Crystal	Space group	Case	Method	Result
MgV2O3	P-3m1	-	r2SCAN+U	ρ 4.92 g/cm³; decomposition energy ΔE_d (compound minus competing phases) 5 meV/atom
Bi3O4	P-1, #2	-	r2SCAN+rVV10	formation energy -1.25 eV atom⁻¹
ThCo2	P42/mmc	-	DFT-r2SCAN	magnetization M 0.00 μB/atom
CaMgCo2Cu2	Imm2	-	DFT-r2SCAN	ρ 5.67 g/cm³; decomposition energy ΔE_d (compound minus competing phases) 131 meV/atom; cohesive energy E_c 3.46 eV atom⁻¹; total DOS at the Fermi energy 0.54 per eV per atom
Cd2TeSe	P-4m2	-	r2SCAN+rVV10	ρ 5.71 g/cm³; decomposition energy ΔE_d (compound minus competing phases) 15 meV/atom; cohesive energy E_c 2.57 eV atom⁻¹
FeO4P	C2221, #20	-	DFT-r2SCAN	mean Li half-cell voltage on discharge to 1.5 V 2.68 V; specific capacity for lithium down to 1.5 V 533 mAh/g; volumetric change when discharged against lithium to a 1.5 V cut-off -5 %; fraction of the capacity that full reduction of Fe could account for 100 %
BBi	C2/m, #12	-	r2SCAN+rVV10	volume per atom 21.8 Å^3/atom
CaCrO6Si2	C2/c, #15	-	r2SCAN+U	calculated energy band gap 1.63 eV
F3LiMn	R3c, #161	-	r2SCAN+U	magnetization M 0.00 μB/atom
tetragonal BCr2	-	-	DFT-r2SCAN	magnetization M 0.00 μB/atom
O2V(M1)	-	bands: r2scan	DFT-r2SCAN	frontier d-band width W 2.67 eV; largest transfer integral within the frontier d-band manifold 0.290 eV; on-site energy spread within the frontier d manifold 0.70 eV
Ti3Mo	Fm-3m	u: 4.5, double counting: fixed, bands: r2scan, kelvin: 600	r2SCAN+DMFT at 600 K with U = 4.5 eV and a fixed double counting	magnetic-ion contribution to the states at the poorer edge of the DMFT gap (0 if there is no gap or a wide band sets it) 0.00 %
Ge2O7W	P21/c, #14	-	r2SCAN+rVV10	calculated energy band gap 3.14 eV
Nb2Fe	Cmmm	-	DFT-r2SCAN	magnetization M 0.00 μB/atom
Fe2Rh3Si	R-3m, #166	-	DFT-r2SCAN	calculated energy band gap 0.00 eV
Pd5Te4	C2, #5	-	r2SCAN+rVV10	magnetization M 0.00 μB/atom
Ge2Sb5Sn2	P6/mmm, #191	-	r2SCAN+rVV10	magnetization M 0.00 μB/atom
Nb2VS4	Pmma	-	r2SCAN+rVV10	formation energy -1.40 eV atom⁻¹
FeGeTi	Pnma, #62	-	DFT-r2SCAN	magnetization M 0.68 μB/atom
O3SScTa	Pmmm, #47	-	r2SCAN+rVV10	formation energy -2.85 eV atom⁻¹
Cl6Cu2Ni(001) slab	C2/m, #12	-	r2SCAN+U	IP 7.37 eV
CrTe3	P-31m, #162	-	r2SCAN+rVV10	formation energy -0.20 eV atom⁻¹
AuF6Y	P422, #89	-	DFT-r2SCAN	formation energy -2.74 eV atom⁻¹
K2Cd4MnO4(ClO4)(OH)8	P21	-	DFT-r2SCAN	ρ 3.66 g/cm³; decomposition energy ΔE_d (compound minus competing phases) 29 meV/atom; cohesive energy E_c 3.47 eV atom⁻¹